Computed values

Calculations on VTe2 [P63mc] with DFT (LDA) yield a D(E) averaged from about 0.2 eV below to about 0.2 eV above E<sub>F</sub> of 0.819 states/eV per atom, a spin polarization near the Fermi level of 36.39 % and a largest on-site spin moment of 1.075 Bohr magnetons. Calculations on BeAg2GeTe3S [P1] (on the lattice of BeAg2SnTe3S) with r2SCANh yield a computed smallest direct gap of 1.326 eV and a median photon energy of the optical transitions of 4.379 eV. Calculations on MgZn4Se2Te3 [R3m] with DFT (LDA) yield an effective mass of electrons of 0.09 m_e. Calculations on BiTl2FeO6 [P1] (spins parallel) with DFT-PBEsol yield a largest on-site spin moment of 3.645 Bohr magnetons.